Calculated properties

We ran DFT-PBEsol on Ba2PtGa (space group R3m) and found that its mean density of states in a window of roughly ±0.2 eV centred on EF is 1.016 states/eV per atom, its GH is 6.63 GPa, its VRH-averaged elastic modulus E is 17.70 GPa, its elastic stiffness c11 is 50.33 GPa, its elastic stiffness c12 is 28.62 GPa and its elastic stiffness c13 is 6.33 GPa.

We ran DFT (LDA) on YAlSi (space group I41md) and found that its mean density of states in a window of roughly ±0.2 eV centred on EF is 0.120 states/eV per atom.

We ran DFT-PBEsol on the (001) tetragonal Y5AuTe4 surface (space group I4/m, no. 87) (12.1 Å film) (remark: doubtful) and found that its mean density of states in a window of roughly ±0.2 eV centred on EF is 0.611 states/eV per atom.

We ran DFT-HSE06 on a (11-20)-oriented slab of Ti2InN (about 9 Å thick (on the ordered crystal's own axes), with Ga for the outermost In) and found that its mean density of states in a window of roughly ±0.2 eV centred on EF is 0.392 states/eV per atom.

We ran SOGGA on the (110) surface of Ti3TaRu2 (space group P4/mmm) (6.5 Å film) and found that its mean density of states in a window of roughly ±0.2 eV centred on EF is 0.841 states/eV per atom.

We ran DFT-HSE06 on rhombohedral YSc2Pd4In (space group R-3m, no. 166) and found that its mean density of states in a window of roughly ±0.2 eV centred on EF is 0.413 states/eV per atom.

We ran DFT-PBEsol on the (001) tetragonal In8Sn surface (space group I4/mmm, no. 139) (10.0 Å film) (remark: doubtful) and found that its mean density of states in a window of roughly ±0.2 eV centred on EF is 0.412 states/eV per atom.

When the (110) tetragonal Ta2AuAl surface (space group P4/mmm, no. 123) (8.1 Å film) is calculated with BEEF-vdW, the mean density of states in a window of roughly ±0.2 eV centred on EF is 0.594 states/eV per atom.